Calculated properties

Within r2SCAN+rVV10, a Cl atom (bonded to In of the surface) of reacted HCl (split into Cl (on In) and H (on O)) on fluorinated (111) surface of cubic bixbyite In₂O₃ with 3.4 bridging F atoms per nm² (surface coverage 0.56 nm⁻²) (remark: other products may be lower) is found to have a Cl–In(surf) bond length of 2.63 Å and a height above the topmost non-hydrogen atom of the adsorbate-free surface of 0.3 Å.